Simulation summary

We ran derived from HSE06, and from the study of self-trapping (r2SCAN, with the carrier's self-interaction removed) on NaMoO6As (space group Pna21) and found that its calculated band-gap energy reduced by the depth of the small hole polaron level is 1.97 eV.
When BeLiN (space group P21/c) is calculated with derived from HSE06, and from the study of self-trapping (r2SCAN, with the carrier's self-interaction removed), the calculated band-gap energy reduced by the depth of the small hole polaron level is 2.91 eV.
When MgAlH5 (space group C2221) is calculated with derived from HSE06, and from the study of self-trapping (r2SCAN, with the carrier's self-interaction removed), the calculated band-gap energy reduced by the depth of the small hole polaron level is 1.48 eV.